At the r2SCAN+rVV10 level, wurtzite GaN doped with 8.33% Lu on the cation sites ((0001)-oriented film at +2% biaxial strain, single Ga44Lu4N48 special quasirandom structure) shows a CN_eff(Ga) of 4.0, a mean bond length at Ga sites of 1.969 Å, a CN_eff(Lu) of 4.0, a mean bond length at Lu sites of 2.168 Å, a CN_eff(N) of 3.9 and a mean bond length at N sites of 1.978 Å.
According to r2SCAN+rVV10, wurtzite GaN with Y on 50% of the cation sites (stress-free, one quasi-random Ga24Y24N48 cell) has a CN_eff(Ga) of 3.8, a mean bond length at Ga sites of 1.971 Å, a CN_eff(Y) of 4.2, a mean bond length at Y sites of 2.267 Å, a CN_eff(N) of 3.5 and a mean bond length at N sites of 2.071 Å.